Computed values

Formula; Symmetry; Functional; Volume [Å³/atom]
(NO)(PF₆); P2₁, #4; r²SCAN+rVV10; 11
Y₂CTe; Fd3̄m, #227; r2SCAN meta-GGA; 22
double half-Heusler Ti2FeNiSb2; I-42d; HSEsol; 17
CaFeN4; P-1; r2SCAN meta-GGA; 11